Calculations on yttrium orthoaluminate perovskite with derived from the RPA on formation and cohesion (on PBEsol's orbitals) yield a RPA formation energy per O atom of -6.08 eV.